Calculated properties

Mg₂Al (P6̄2m)
functional: DFT (PBEsol)
formation energy: 0.0 eV per atom

La₄Mg (I4/m)
functional: DFT (PBEsol)
logarithmic mean energy of the phonons that couple: 6.7 meV
London penetration depth without defects: 83 nm
coherence length without defects: 25 nm
spread of the superconducting gap over the Fermi surface: 15 %
product of λ and the phonons' mean square energy: 77 meV²

HfSeS (P21/m)
functional: DFT (r2SCAN)
Fröhlich coupling α of the electrons: 1.92
binding of the electrons' large polaron: 55.1 meV
Fröhlich coupling α of the holes: 1.29
binding of the holes' large polaron: 36.2 meV
mean energy of the longitudinal polar phonons: 28 meV
electronic permittivity behind the polarons: 7.78

NbO₂(ClO₂) (C2)
functional: r2SCAN+rVV10
volume: 15 Å³ per atom

Pt₃Hg (P4/mmm)
functional: DFT (PBEsol)
phonon-limited resistivity at 300 K: 16 μΩ cm

NaAcS₂ (I4₁/amd)
functional: hybrid DFT (HSE06)
calculated least direct gap: 3.67 eV

thorium orthosilicate (ThSiO₄) (I4₁/amd)
functional: DFT (r2SCAN)
static dielectric constant: 13

AgYS₂ (I4₁md)
functional: DFT (r2SCAN)
electron effective mass: 0.29 electron masses